BN (space group F-43m), C replacing N neighboring S replacing N (C_N–S_N), charge +1, spin 1/2, about Cs symmetry, nucleus: N with 4 B at 1.53 to 1.59 Å, 2.57 Å from the atom with the most spin, mean of 2 alike; HSE06 (remark: the sign means little, as η is near 1); e²Qq/h (¹⁴N): 0.48 MHz; EFG asymmetry (Vxx − Vyy)/Vzz: 1
wurtzite GaN (space group P63mc), Nb on Ga's site, charge 0, spin 1, about C3v symmetry, nucleus: N with 3 Ga at 1.93 to 1.94 Å and 1 Nb at 2.07 Å, 2.07 Å from the atom with the most spin, mean of 3 alike; r2SCAN on HSE06 geometries; e²Qq/h (¹⁴N): -1.46 MHz; Voronoi atomic spin population ρ: 0.063 electrons